Computed values

According to r2SCAN+U, MgFeF6 [P-1] (element: Li) has an average binding energy of interstitial Li of 6.39 eV per atom, an average Li intercalation voltage of 6.39 V, a volume expansion upon Li insertion of 5.0 %, an energy of the Li-filled structure relative to competing phases of 30 meV per atom and a V_avg for Li intercalation of 6.39 V.

According to r2SCAN+U, CuV2O6 [P-1] (element: Li) has an average binding energy of interstitial Li of 3.09 eV per atom, an average Li intercalation voltage of 3.09 V, a volume expansion upon Li insertion of 6.3 %, a lithium atoms accommodated per host formula unit of 1 and an energy of the Li-filled structure relative to competing phases of 29 meV per atom.

At the r2SCAN+U level, trigonal SrNiTeO6 [No. 149] (element: Li) shows an average binding energy of interstitial Li of 3.56 eV per atom, an average Li intercalation voltage of 3.56 V, a volume expansion upon Li insertion of 7.6 %, a lithium atoms accommodated per host formula unit of 1 and an energy of the Li-filled structure relative to competing phases of 23 meV per atom.

According to r2SCAN, monoclinic LiTi2V2O6 [No. 12] (element: Li) has an average binding energy of interstitial Li of 1.01 eV per atom, an average Li intercalation voltage of 1.01 V, a volume expansion upon Li insertion of 2.9 %, an energy of the Li-filled structure relative to competing phases of 26 meV per atom and a maximum strain on full Li insertion of 1.1 %.

According to r2SCAN+U, monoclinic CrAs2O7 [No. 4] (element: Li) has an average binding energy of interstitial Li of 4.79 eV per atom, an average Li intercalation voltage of 4.79 V, a volume expansion upon Li insertion of 2.3 %, an energy of the Li-filled structure relative to competing phases of 9 meV per atom and a V_avg for Li intercalation of 4.79 V.

At the r2SCAN+U level, Co2CrVO8 [Cm] (element: Li) shows an average binding energy of interstitial Li of 4.10 eV per atom, an average Li intercalation voltage of 4.10 V, a volume expansion upon Li insertion of 8.6 %, a lithium atoms accommodated per host formula unit of 1 and an energy of the Li-filled structure relative to competing phases of 23 meV per atom.

According to r2SCAN+U, tetragonal MnF4 [No. 109] (element: Li) has an average binding energy of interstitial Li of 5.54 eV per atom, an average Li intercalation voltage of 5.54 V, a volume expansion upon Li insertion of 11.2 %, a lithium atoms accommodated per host formula unit of 0.5 and an energy of the Li-filled structure relative to competing phases of 28 meV per atom.

According to r2SCAN, monoclinic Co2AsO6 [No. 12] (element: Li) has an average binding energy of interstitial Li of 4.48 eV per atom, an average Li intercalation voltage of 4.48 V, a volume expansion upon Li insertion of 5.1 %, a lithium atoms accommodated per host formula unit of 1 and an energy of the Li-filled structure relative to competing phases of 21 meV per atom.

According to r2SCAN+U, tetragonal CrO2 [No. 87] (element: Li) has an average binding energy of interstitial Li of 3.97 eV per atom, an average Li intercalation voltage of 3.97 V, a volume expansion upon Li insertion of -0.9 %, a lithium atoms accommodated per host formula unit of 0.25 and an energy of the Li-filled structure relative to competing phases of 55 meV per atom.

According to r2SCAN, monoclinic Na2Ti3O6 [No. 12] (element: Li) has an average binding energy of interstitial Li of 1.06 eV per atom, an average Li intercalation voltage of 1.06 V, a volume expansion upon Li insertion of -2.6 %, a lithium atoms accommodated per host formula unit of 1 and an energy of the Li-filled structure relative to competing phases of 15 meV per atom.

At the r2SCAN level, triclinic CuMnF6 [No. 2] (element: Li) shows an average binding energy of interstitial Li of 4.27 eV per atom, an average Li intercalation voltage of 4.27 V, a volume expansion upon Li insertion of 13.0 %, a lithium atoms accommodated per host formula unit of 1 and an energy of the Li-filled structure relative to competing phases of 34 meV per atom.

According to r2SCAN+U, tetragonal GeVO4 [No. 109] (element: Li) has an average binding energy of interstitial Li of 2.27 eV per atom, an average Li intercalation voltage of 2.27 V, a volume expansion upon Li insertion of 21.9 % and an energy of the Li-filled structure relative to competing phases of 45 meV per atom.

According to r2SCANh, rhombohedral MnFeNbO6 [No. 146] (element: Li) has an average binding energy of interstitial Li of 3.44 eV per atom, an average Li intercalation voltage of 3.44 V, a volume expansion upon Li insertion of 2.5 %, a calculated electronic band gap with the voids filled by Li atoms of 1.83 eV and a V_avg for Li intercalation of 3.44 V.

According to r2SCAN+U, triclinic CuCr2O7 [No. 1] (element: Li) has an average binding energy of interstitial Li of 3.96 eV per atom, an average Li intercalation voltage of 3.96 V, a volume expansion upon Li insertion of -4.8 %, a lithium atoms accommodated per host formula unit of 1 and an energy of the Li-filled structure relative to competing phases of 38 meV per atom.

According to r2SCAN+U, Co3(P2O7)2 [P21/c] (element: Li) has an average binding energy of interstitial Li of 5.02 eV per atom, an average Li intercalation voltage of 5.02 V, a volume expansion upon Li insertion of 1.6 %, a lithium atoms accommodated per host formula unit of 0.5 and an energy of the Li-filled structure relative to competing phases of 29 meV per atom.

At the r2SCAN level, triclinic AlCrVO7 [No. 1] (element: Li) shows an average binding energy of interstitial Li of 3.60 eV per atom, an average Li intercalation voltage of 3.60 V, a volume expansion upon Li insertion of -2.1 %, a lithium atoms accommodated per host formula unit of 1 and an energy of the Li-filled structure relative to competing phases of 57 meV per atom.

At the r2SCAN level, triclinic Cr3O8 [No. 2] (element: Li) shows an average binding energy of interstitial Li of 4.75 eV per atom, an average Li intercalation voltage of 4.75 V, a volume expansion upon Li insertion of -6.9 %, an energy of the Li-filled structure relative to competing phases of -23 meV per atom and a V_avg for Li intercalation of 4.75 V.

At the r2SCAN+U level, orthorhombic Li4Mn3O8 [No. 22] (element: Li) shows an average binding energy of interstitial Li of 3.77 eV per atom, an average Li intercalation voltage of 3.77 V, a volume expansion upon Li insertion of 4.1 % and an energy of the Li-filled structure relative to competing phases of 27 meV per atom.

According to r2SCAN+U, monoclinic Ca2MoO4 [No. 12] (element: Li) has an average binding energy of interstitial Li of 1.70 eV per atom, an average Li intercalation voltage of 1.70 V, a volume expansion upon Li insertion of -3.2 %, a lithium atoms accommodated per host formula unit of 1 and an energy of the Li-filled structure relative to competing phases of 31 meV per atom.

According to r2SCAN+U, rhombohedral NiScF6 [No. 148] (element: Li) has an average binding energy of interstitial Li of 5.91 eV per atom, an average Li intercalation voltage of 5.91 V, a volume expansion upon Li insertion of 2.4 %, a lithium atoms accommodated per host formula unit of 1 and an energy of the Li-filled structure relative to competing phases of 32 meV per atom.

According to r2SCAN, GdVWO6 [P21] (element: Li) has an average binding energy of interstitial Li of 1.87 eV per atom, an average Li intercalation voltage of 1.87 V, a volume expansion upon Li insertion of 1.7 %, a lithium atoms accommodated per host formula unit of 1 and an energy of the Li-filled structure relative to competing phases of 38 meV per atom.

At the r2SCAN+U level, BaNi2Ge2O8 [P-1] (element: Li) shows an average binding energy of interstitial Li of 3.94 eV per atom, an average Li intercalation voltage of 3.94 V, a volume expansion upon Li insertion of -0.3 %, a lithium atoms accommodated per host formula unit of 2 and an energy of the Li-filled structure relative to competing phases of 21 meV per atom.

According to r2SCAN, Y4Ga3 [P4/mmm] (element: Li) has an average binding energy of interstitial Li of 0.33 eV per atom, an average Li intercalation voltage of 0.33 V, a volume expansion upon Li insertion of 3.6 %, an energy of the Li-filled structure relative to competing phases of 61 meV per atom and a magnitude of the volume change per added Li atom of 6.5 Å3.

According to r2SCAN, monoclinic NaMo2O4 [No. 12] (element: Li) has an average binding energy of interstitial Li of 1.70 eV per atom, an average Li intercalation voltage of 1.70 V, a volume expansion upon Li insertion of -4.3 %, a lithium atoms accommodated per host formula unit of 1 and an energy of the Li-filled structure relative to competing phases of 20 meV per atom.